First-principles data

r2SCAN+rVV10 with HSE06 band edges run on hexagonal gallium nitride (10-10)/lanthanum oxyselenide (01-11) heterointerface finished: valence band offset of GaN with respect to La2O2Se = -0.80 eV, conduction band offset of GaN with respect to La2O2Se = -0.86 eV
r2SCAN+rVV10 run on AlGaAs2(100) [zincblende (110)]/zinc silicon arsenide (110) heterointerface (remark: not checked against measurements) finished: valence band offset of AlGaAs2 with respect to ZnSiAs2 = -0.13 eV, conduction band offset of AlGaAs2 with respect to ZnSiAs2 = -0.09 eV
r2SCAN+rVV10 with HSE06 band edges run on copper gallium oxide (01-12)/nickel oxide (100) heterointerface finished: valence band offset of CuGaO2 with respect to NiO = 1.07 eV, conduction band offset of CuGaO2 with respect to NiO = -1.12 eV
r2SCAN+rVV10 with HSE06 band edges run on niobium pentoxide (100)/silicon carbide (110) (F-43m) heterointerface finished: valence band offset of Nb2O5 with respect to SiC = -2.07 eV, conduction band offset of Nb2O5 with respect to SiC = -0.18 eV